Q: What does BEEF-vdW give for a neutral Ge vacancy (4-fold site) in tetragonal ordered BaCu$_2$Sn$_{0.5}$Ge$_{1.5}$ (P$\bar{4}$m2) (30-site supercell, all Δμ = 0 relative to the elemental phases) (remark: doubtful: it includes the strain energy of another functional's geometry)?
A: The ΔE$_f$ is 0.69 eV.

Q: What does DFT-PBEsol give for a (100) film of Ti2Nb3Ru5 (about 13 Å thick ({211} on the underlying cubic axes), with Ni for the outermost Ru)?
A: The WF is 4.00 eV.

Q: What does DFT-PBEsol give for ULi$_{2}$Br$_{6}$ (C2/m, #12)?
A: The average volume per atom is 28.8 A^3/atom.

Q: What does MACE-MPA-0 (machine-learned potential) give for a neutral Mo vacancy (site 2 of 2) in monoclinic Hf$_2$Mo$_4$CN$_5$ (C2) (36-site supercell, all Δμ = 0 relative to the elemental phases)?
A: The ΔE$_f$ is 0.21 eV.